Simulation summary

bare Mo(110) versus amorphous Si3N4 with 4.3 NH2 and 4.3 NH per nm², initial uptake of Mo(CO)6 after the inhibitor benzotriazole (100 Pa; a full layer wherever it stays), precursor at 10 Pa
functional: transition-state theory on rev-vdW-DF2//r2SCAN+rVV10 (no better than guessing on published processes)
remark: this method missed its lab check on sticking probabilities; first steps on ideal surfaces, not a film's selectivity; one patch of a glass that a learned potential made; the slab has a lower form; this approach missed its lab check on selectivity; uptake on Mo(110) is rough
log10(R_Mo(110)/R_Si3N4) for uptake at 150 °C: 20.7